Simulation summary

LAK on r²SCAN geometries run on amorphous InGaZnO4 of low density (5.53 g/cm³), In atom (bonded to 5 O; to 6 O without the defect; 2.58 Å from the defect) at interstitial H (charge -1; as a hydroxyl; nearest metals Zn at 2.3 Å, In at 2.6 Å, Zn at 2.9 Å, In at 2.9 Å and Ga at 2.9 Å) (remark: such values missed their lab check, which had only other elements; a learned potential made the glass; metals trap two of the electrons, and in HSE06 such forms are almost never as stable as charge +1) finished: ¹¹⁵In C_Q = 141 MHz
r2SCAN run on amorphous 10:1:1 indium-gallium-zinc oxide, In atom (bonded to 6 O; 2.96 Å from the defect) at interstitial H (charge +1; as a hydroxyl; nearest metals In at 2.6 Å, In at 2.6 Å, In at 3.0 Å, In at 3.1 Å and In at 3.2 Å) (remark: such values missed their lab check, which had only other elements; a learned potential made the glass; includes a lasting rearrangement of the glass) finished: ¹¹⁵In C_Q = 223 MHz, ηQ = 0.56